Q: What does r²SCAN+rVV10 give for a bilayer of HfSSe (S-Hf-Se from the bottom) on HfSSe (Se-Hf-S from the bottom) with its upper layer shifted 7/12 of the cell's long diagonal from AcB BaC stacking (sites lettered from the bottom, anions in capitals, AcB CbA is at 1/3) (remark: not checked against measurements)?
A: The total energy minus that of the AcB CbA stacking is -8.88 meV per unit cell and the interlayer distance between facing atomic planes is 3.105 Å.

Q: What does RPBE//rev-vdW-DF2 give for the Mo(C₆H₆)₂* → Mo(C₆H₆)* + C₆H₆* step on Si-terminated tetragonal-phase MoSi₂(112) at an Cl pre-coverage of 6.1 nm⁻² (1.65 nm² cell) (remark: the surface itself rearranges; includes a transfer of charge that depends on the cell, and is probably overstated; the barrier may be too high, as the path starts above the reactants' lowest state; the layer rearranges into a higher form than its reference, and a lower one may exist; the search may have missed a lower arrangement of the layer; may include a further rebuilding of the surface; only an estimate, as no saddle converged)?
A: The forward barrier Ea,fwd, referenced to the adsorbed reactant is 3.88 eV.

Task: estimate the HSE06-D3(BJ)//r²SCAN+rVV10 result for the reaction Si2H6(g) → SiH3* + SiH3* (dissociative adsorption; SiH3 goes to the N atom and SiH3 to the Al atom) at two bonded surface atoms (bare Al and bare N) on clean (101̄0) surface of AlN (1.23 nm² cell) (remark: not checked against measurements; other bonds change too).
Answer: reaction energy ΔEr with respect to the isolated reactants -3.08 eV

Q: What does r²SCAN+rVV10 give for HCOOH adsorption on fluorinated bixbyite Y₂O₃(111), bridging F coverage 3.1 nm⁻² (coverage 0.52 per nm², intact) (remark: not checked against measurements; at best metastable, as a reacted form is lower in r2SCAN+rVV10)?
A: The energy of adsorption, negative when adsorption is favorable is -1.40 eV.

Q: What does PBE0-D3(BJ)/SMD//B3LYP-D4 give for the aqueous reaction of water with the InAs model cluster In(OH)₂(H₂O)-AsH₂ that breaks the In–As bond (2 further explicit waters, in pure water, hydrolysis) (remark: this method missed its lab check; the change with temperature is unreliable; the metal has fewer neighbors than in many solids, so may react far more easily than its film; the metal may hold too few waters; ωB97M-V's barriers on metals are below measured ones)?
A: The log10(k_Eyring/s⁻¹) per bond at 80 °C in pure water is -1.6 and the log10(k_Eyring/s⁻¹) per bond at 160 °C in pure water is -0.4.

Q: What does DD-PBE0 on HSE06 geometries give for a substitutional Os impurity at the Ga site in β-gallium oxide (charge +2, spin 3/2, on the Ga site with 6 O at a mean 2.00 Å, about Cs symmetry, nucleus: Os with 6 O at 1.92 to 2.00 Å, part of the defect and with the most spin)?
A: The Voronoi spin population of the atom is 2.104 electrons.

Q: What does PBEsol give for Pca2₁ Hf₀.₅Zr₀.₅O₂ with 6.25% Pr on cation sites, compensated by vacancies on 1.56% of O sites (stress-free, one quasi-random Hf15Zr15Pr2O63 cell) (remark: not checked against measurements)?
A: The a-axis lattice constant is 5.268 Å, the lattice parameter b is 5.058 Å and the c-axis length is 5.095 Å.

Task: estimate the HSE06-D3//r²SCAN+rVV10 result for ZnEt2 adsorbed on GaAs(100)-(2×2), ending in As-S pairs (coverage 0.78 per nm², intact) (remark: not checked against measurements; at best metastable, as a reacted form is lower in r2SCAN+rVV10).
Answer: energy of adsorption, negative when adsorption is favorable -0.96 eV